Calculated properties

According to DD-PBE0 on r2SCAN geometries, interstitial Ga in amorphous Si3N4 (charge +2, Fermi level at the gap centre, ⟨lowest-energy site⟩ averaged over the simulation cells) (remark: not checked against measurements; a learned potential made the glass; the guest binds to a flaw of the glass in some cells; the glass settled further in some cells; charge or spin leaves the guest in some cells) has an insertion energy relative to an isolated Ga atom of -0.77 eV.
At the r²SCAN level, O trapped at a vacancy of Si in orthorhombic Si2Ti (Fddd) (O with 1 Si and 2 Ti neighbors, including Si vacancy formation, chemical potentials from gaseous O2 for O and the pure element for Si) (remark: not checked against measurements) shows an energy of solution ΔE_sol (ZPE not included) of -0.59 eV and a solution energy E_sol including zero-point energy of -0.56 eV.